Simulation summary

1. Al3Mn (#62): DFT-r2SCAN Drude plasma frequency 4.37 eV, √⟨v_F²⟩ 5.43 ×10⁵ m/s, ρ_0λ product 15.4 ×10⁻¹⁶ Ω m², lowest plasma frequency ω_p 3.55 eV, maximum Drude plasma frequency 4.76 eV, resistivity scaling figure of merit ρλ for the best axis 13.5 ×10⁻¹⁶ Ω m²
2. MgGe0.875Si0.125As2 (#122), random substitutional alloy: DFT-HSE06 theoretical band-gap bowing 0.26 eV
3. paralstonite Ba0.5Ca0.5CO3, Ba(Ca), at the defect's most favorable μ limit: r²SCAN with HSE06 band edges (remark: further charges may be stable) defect formation energy at mid-gap 0.43 eV
4. MnZn4Te4Se (#82): r²SCAN+rVV10 rms vibrational amplitude of zinc along a single axis at T = 298 K 0.124 Å, rms vibrational amplitude of manganese along a single axis at T = 298 K 0.125 Å, rms vibrational amplitude of tellurium along a single axis at T = 298 K 0.109 Å, rms vibrational amplitude of selenium along a single axis at T = 298 K 0.103 Å
5. KCeCoSe3 (Cmcm): r²SCAN+rVV10 EFG tensor eigenvalue V_zz for K 0.40 ×10²¹ V/m², potassium electric field gradient (EFG) asymmetry parameter 0.16, magnitude of the K quadrupole coupling constant 0.579 MHz, highest zero-field quadrupole resonance frequency of the K nuclei 0.291 MHz, EFG tensor eigenvalue V_zz for Co 0.87 ×10²¹ V/m², cobalt electric field gradient (EFG) asymmetry parameter 0.15
6. orthorhombic tin selenide (#62), V(Se): DD-RSH-CAM (remark: further charges may be stable) (+2/0) CTL above the VBM 0.57 eV, (+2/0) CTL below the CBM 0.40 eV
7. C9H9Br2CuN2 (#12), valence-band holes: HSE06+SOC (remark: The holes are so heavy that they may hop rather than move in bands, which the calculation assumes) (PF/τ)_max (300 K) 1.8 ×10¹⁰ W/(m K² s)
8. Sr3Ge2N2 (#11), free carriers (electrons): HSE06+SOC (PF/τ)_max (300 K) 0.11 ×10¹⁰ W/(m K² s), (PF/τ)_max (600 K) 0.42 ×10¹⁰ W/(m K² s)